First-principles data

Compound  Method  Remark  Reaction energy at infinite separation of the adsorbed species [eV]
the reaction CH2C* → CHC* + H* on Si-terminated NiSi2(111)  optB88-vdW//rev-vdW-DF2  not checked against measurements  0.64